Computed values

zinc-blende AlSb, Cr-on-Al substitution, on 1 of 16 sublattice sites / r2SCAN / calculated max. energy gap near E_F: 0.852 eV / calculated ε(lowest unoccupied) − ε(highest occupied): 0.000 eV [measured: undoped AlSb (F-43m): band gap = 1.63 eV (300 K)]
CaInCl3 [Cmcm, #63], neutral missing Cl atom (site 2 of 2), 30-atom supercell / LDA (remark: doubtful: a missing or small moment may come from starting with too little spin, or none) / calculated max. energy gap near E_F: 2.604 eV / calculated ε(lowest unoccupied) − ε(highest occupied): 0.000 eV
h-BN [P63/mmc], Ga substituting for B, 5.56% Ga / HSE06 / calculated max. energy gap near E_F: 4.864 eV / calculated ε(lowest unoccupied) − ε(highest occupied): 4.864 eV [measured: undoped BN (hexagonal, P63/mmc): band gap = 6.4 eV (approximate)]
BeZn6S4Te3 [Cm, #8], neutral missing Zn atom (site 2 of 6), 28-atom supercell / r²SCAN+D3(BJ) / calculated max. energy gap near E_F: 1.320 eV / calculated ε(lowest unoccupied) − ε(highest occupied): 0.000 eV